DFT results

gaseous HfF2(OH)2, name: difluorodihydroxohafnium by ωB97X-D3(BJ) → Hf-F distance (center to ligand) 1.921 Å, Hf-O distance (center to ligand) 1.917 Å, F-Hf-F angle 108 degrees, F-Hf-O angle 109 degrees, O-Hf-O angle 112 degrees
gaseous HfF4, name: hafnium tetrafluoride by ωB97X-D3(BJ) → Hf-F distance (center to ligand) 1.904 Å, smallest F-Hf-F angle 109 degrees, largest F-Hf-F angle 110 degrees
transition state for the gas-phase abstraction reaction HfF4 + H → HfF3 + HF, doublet path by ωB97X-D3(BJ) → Hf-F distance (breaking bond) 2.22 Å, Hf-F Mayer bond order (breaking bond) 0.38, H-F distance (forming bond) 1.10 Å, H-F Mayer bond order (forming bond) 0.51
exchange reaction HfF4(g) + AlCl3(g) → HfClF3(g) + AlCl2F(g) by ωB97X-D3(BJ) → Hf-F distance (reacting bond in the first reactant) 1.90 Å, Hf-F Mayer bond order (reacting bond in the first reactant) 0.98, Hirshfeld charge on the Hf in the first reactant 1.07 e, Al-Cl distance (reacting bond in the second reactant) 2.07 Å, Al-Cl Mayer bond order (reacting bond in the second reactant) 1.27, Hirshfeld charge on the Al in the second reactant 0.54 e
gaseous HfF(OH)3 by PBE0-D3(BJ) → Hf-F distance (centre to ligand) 1.912 Å, Hf-O distance (centre to ligand) 1.916 Å, intrinsic atomic orbital charge on the central Hf 1.73 e, Bader charge on the central Hf 2.75 e
exchange reaction HfF4(g) + TiCl4(g) → HfClF3(g) + TiCl3F(g) by ωB97X-D3(BJ) → Hf-F distance (reacting bond in the first reactant) 1.90 Å, Hf-F Mayer bond order (reacting bond in the first reactant) 0.98, Hirshfeld charge on the Hf in the first reactant 1.07 e, Ti-Cl distance (reacting bond in the second reactant) 2.16 Å, Ti-Cl Mayer bond order (reacting bond in the second reactant) 1.20, Hirshfeld charge on the Ti in the second reactant 0.42 e
gaseous HfFCl3⁻, doublet, anion of: trichlorofluorohafnium by ωB97X-D3(BJ) → Hf-F distance 1.946 Å, shortest Hf-Cl distance (center to ligand) 2.428 Å, longest Hf-Cl distance (center to ligand) 2.439 Å, smallest Cl-Hf-Cl angle 95 degrees, largest Cl-Hf-Cl angle 146 degrees, smallest Cl-Hf-F angle 95 degrees
gaseous HfF(NMe2)⁻, doublet, anion of: (dimethylamido)fluorohafnium by ωB97X-D3(BJ) → Hf-F distance 1.963 Å, Hf-N distance 2.079 Å, F-Hf-N angle 136 degrees
gaseous HfF3(NH3)⁺, singlet, cation of: amminetrifluorohafnium by ωB97X-D3(BJ) → Hf-F distance (center to ligand) 1.874 Å, Hf-N distance 2.272 Å, F-Hf-F angle 115 degrees, smallest F-Hf-N angle 102 degrees, largest F-Hf-N angle 103 degrees
post-reaction complex of the abstraction HfF4 + H → HfF3 + HF in the gas phase, doublet by ωB97X-D3(BJ) → Hf-F distance (bond that the reaction breaks) 2.43 Å, Hf-F Mayer bond order (bond that the reaction breaks) 0.22, H-F distance (bond that the reaction forms) 0.95 Å, H-F Mayer bond order (bond that the reaction forms) 0.87
gas-phase formation of HfF3I and HF from HfF4 and HI by protonolysis by ωB97X-D3(BJ) → Hf-F distance (reacting bond in the first reactant) 1.90 Å, Hf-F Mayer bond order (reacting bond in the first reactant) 0.98, Hirshfeld charge on the Hf in the first reactant 1.07 e, H-I distance (reacting bond in the second reactant) 1.61 Å, H-I Mayer bond order (reacting bond in the second reactant) 0.99